Computed values

According to RPA@r2SCAN, RuNaF₆ [P312] has a formation energy of -2.0 eV per atom.
According to hybrid DFT (HSE06), Rh2AuGe [P4/mmm] has a formation energy of -0.2 eV per atom.
At the WC level, orthorhombic TiSi$_{3}$C$_{4}$ [Amm2] (remark: doubtful: it includes the strain energy of another functional's geometry) shows a formation energy of -0.1 eV per atom.
At the DFT (LDA) level, tetragonal Ni$_{2}$AgGa [I4/mmm] (remark: doubtful: it includes the strain energy of another functional's geometry) shows a formation energy of -0.1 eV per atom.
At the DFT (PBEsol) level, trigonal Au$_{4}$Ge$_{4}$Bi$_{3}$Sb [P3m1] shows a formation energy of 0.0 eV per atom.
According to hybrid DFT (HSE06), orthorhombic MgPt$_{2}$In [Cmcm] has a formation energy of -0.8 eV per atom.
According to DFT (LDA), monoclinic In$_{2}$PAs [P2$_{1}$/m] has a formation energy of -0.1 eV per atom.
According to PET-OMat-S (machine-learned potential), orthorhombic V$_{6}$CuAg$_{3}$ [Amm2] has a formation energy of 0.1 eV per atom.
According to PET-OMAD-S (machine-learned potential), tetragonal NaLiS [P4/nmm] has a formation energy of -1.2 eV per atom.
According to DFT (PBEsol), hexagonal Ag$_{4}$Pt$_{2}$GaGe [P-6m2] has a formation energy of -0.1 eV per atom.
According to vdW-DF3-opt2, tetragonal AlRu$_{2}$B$_{2}$ [P4/mbm] has a formation energy of -0.3 eV per atom.
At the DFT (PBEsol) level, trigonal SrNiSeO$_{6}$ [P312] shows a formation energy of -1.4 eV per atom.